Computed values

r²SCAN gives CeRhIn (space group P6̄2m) a density of states within about 0.2 eV of the Fermi energy of 1.322 states/eV per atom.
GGA-PBEsol gives Cs₂LiYI₆ (space group Fm3̄m) (+1% uniaxial strain along [110]) (remark: doubtful) a directional harmonic mean hole mass ⟨1/m_h*⟩⁻¹ of 0.836 m₀.